First-principles data

Q: What does r2SCAN give for Sc3SiC (Pm-3m, cubic)?
A: The N(E) within ~0.4 eV of E_F is 0.421 states/eV per atom.

Q: What does WC give for zirconium monosilicide (Fm-3m, cubic)?
A: The calculated E_g is 0.00 eV.
In experiments on ZrSi (phase not stated), the band gap is 0 eV (metallic, no gap).